{"formula": "y-yttrium pyrosilicate", "xc": "r²SCAN", "electron effective mass m_n* (density of states) [m0]": 0.67, "effective density of states at the conduction band edge at 300 K [cm⁻³]": 1.4e+19, "energy difference between the first and second conduction bands [eV]": 0.75, "hole effective mass [m0]": 3.3, "hole density-of-states effective mass [m0]": 3.0, "300 K effective density of valence-band states N_V [cm⁻³]": 1.3e+20}
{"formula": "monoclinic Cr2InTlO8", "sg": "C2/m, #12", "xc": "r²SCAN", "electron effective mass m_n* (density of states) [m0]": 4.8, "effective density of states at the conduction band edge at 300 K [cm⁻³]": 2.6e+20, "energy difference between the first and second conduction bands [eV]": 0.27, "hole effective mass [m0]": 2.6, "hole density-of-states effective mass [m0]": 9.1, "300 K effective density of valence-band states N_V [cm⁻³]": 6.9e+20}